## C3Hf2NbW (space group P-1)
PET-OMAD-S (machine-learned potential) results
formation energy per atom: -0.72 eV/atom